## AgCuAl4 (P4/mmm)
WC results
N(E) within ~0.2 eV of EF: 0.259 states/eV per atom

## CaFe2As2 (P-3m1)
rev-vdW-DF2 results
remark: not the ground state; doubtful: it includes the strain energy of another functional's geometry
formation energy per atom: -0.42 eV/atom